rVV10 predicts that SnI2 [P3m1] (at the lattice parameters of PbI2) has a lowest optical-branch frequency at the BZ center (negative for an imaginary mode) of 14.65 cm^-1.

CHGNet 0.3.0 (machine-learned potential) gives TiTa2Nb3 [P4/mmm] (uniaxial strain ε = +3% along [110]) a lowest optical-branch frequency at the BZ center (negative for an imaginary mode) of 34.50 cm^-1.

HSE06 predicts that Ag2CdSiSe3Te [Cm] (-1.5% (100) biaxial strain) has a lowest optical-branch frequency at the BZ center (negative for an imaginary mode) of 31.40 cm^-1.

PET-OMat-S (machine-learned potential) gives Mg2GeO4 [Imma] (+2% uniaxial strain along [001]) a lowest optical-branch frequency at the BZ center (negative for an imaginary mode) of 156.6 cm^-1.